First-principles data

| formula | symmetry | method | result |
|---|---|---|---|
| CsNaSn2 | C2/c | r²SCAN | theoretical density 4.03 g cm⁻³; decomposition energy (negative if stable) 11 meV/atom; E_coh 2.42 eV per atom |
| In3Na2Tl | R-3m | r²SCAN | theoretical density 5.86 g cm⁻³; E_coh 2.03 eV per atom; DOS at the Fermi level 0.42 per eV per atom |
| SrIn2Se4 | I422 | r²SCAN | theoretical density 5.06 g cm⁻³; decomposition energy (negative if stable) 45 meV/atom; E_coh 3.56 eV per atom |
| AgGaP2S6 | P-31c | r²SCAN+rVV10 | theoretical density 3.50 g cm⁻³; decomposition energy (negative if stable) 19 meV/atom; E_coh 3.57 eV per atom |
| Cd2K2Te3 | Cmc21 | r²SCAN | theoretical density 4.31 g cm⁻³; E_coh 2.37 eV per atom |
| Ba3NiO5 | I4/mcm | r²SCAN+rVV10 | theoretical density 6.07 g cm⁻³; decomposition energy (negative if stable) 75 meV/atom; E_coh 5.18 eV per atom; DOS at the Fermi level 0.38 per eV per atom |
| HfTaBe2B2 | P63/mmc | r²SCAN | theoretical density 10.52 g cm⁻³; E_coh 6.41 eV per atom; DOS at the Fermi level 0.23 per eV per atom |
| AsEuLi | P63/mmc | r²SCAN | theoretical density 5.83 g cm⁻³; decomposition energy (negative if stable) 6 meV/atom; E_coh 3.41 eV per atom; DOS at the Fermi level 0.16 per eV per atom |